First-principles data

The reaction O-[C2H6ClSi]* + HfCl4 → O-HfCl3* + [C2H6ClSi]Cl at a full inhibitor layer of dichlorodimethylsilane (bound by SiMe2Cl2 + H* → SiC2H6Cl* + HCl; 3.3 per nm²), less one molecule per cell, on amorphous HfO2 with 6.7 OH per nm² (1.19 nm² cell) was studied in r2SCAN+rVV10 (remark: an unconfirmed saddle; one patch of a glass that a learned potential made), where its reacting Si-Cl distance at the transition state equals 2.15 Å, its reacting Hf-O distance at the transition state equals 1.96 Å, its reacting Si-O distance at the transition state equals 2.21 Å and its reacting Hf-Cl distance at the transition state equals 3.97 Å. Within optB88-vdW//r2SCAN+rVV10, the reaction HfCp(NMe2)3 → Hf(C5H5)(NMe2)2* + NMe2* (HfCp(NMe2)3 = (cyclopentadienyl)tris(dimethylamido)hafnium) at a full inhibitor layer of benzenethiol (bound by PhSH → C6H5S* + ½ H2; 1.9 per nm²) on clean Ru(0001) (simulation cell cross-section 1.57 nm²) (remark: not checked against measurements; the inhibitors move aside, over an unknown barrier) is found to have a transition-state energy (relative to the separated reactants) of 1.18 eV, an activation barrier (from the adsorbed state) of 2.21 eV, a shift of the transition-state energy by the inhibitor (inhibited less uninhibited surface, each at its best site) of 2.89 eV and a reaction energy (from the separated reactants to the adsorbed products) of 0.06 eV. The reaction MoOF4 → MoOF4* (between the inhibitors) at a full inhibitor layer of butanethiol (bound by BuSH → C4H9S* + ½ H2; 6.1 per nm²), less one molecule per cell, on clean W(110) (simulation cell cross-section 1.48 nm²) was studied in r2SCAN+rVV10 (remark: not checked against measurements; the adsorbed precursor is ionized, so this holds only at about one per cell; the reference layer relaxed to a lower form; the top may be a constrained point on the way into the layer), where its activation barrier (from the adsorbed state) equals 0.19 eV. Within transition-state theory on optB88-vdW//r2SCAN+rVV10, (1-ethyl-1,4-cyclohexadiene)(ethylbenzene)ruthenium adsorbed on (101) surface of α-cristobalite SiO<sub>2</sub> with 4.9 Si–H bonds per nm² (at a gas pressure of 10 Pa, in a 1.63 nm² simulation cell) (remark: not checked against measurements) is found to have a log10 of the equilibrium fractional coverage by the intact molecule, ignoring reactions (250 °C) of -5.9. Within transition-state theory on optB88-vdW//r2SCAN+rVV10, the reaction Ru(C6H6)(chd) → C12H13Ru* + H* (by C-H scission; Ru(C6H6)(chd) = (benzene)(1,3-cyclohexadiene)ruthenium) on TiN(111), with a full layer of O in the places of the next N, and H on one O in three (0.93 nm² cell, gas at 10 Pa) (remark: r2SCAN+rVV10 missed its lab check on sticking probabilities; a higher saddle may lie on the way; a structure isn't fully relaxed; other bonds change too; with estimated vibrations) is found to have a log10 of the rate constant of the reaction from the adsorbed state in s⁻¹ (250 °C) of -13.7.